Computed values

r2SCAN+rVV10 gives cesium copper titanium sulfide (CsCu₃TiS₄) (No. 21) a formation energy from the elements of -0.98 eV/atom.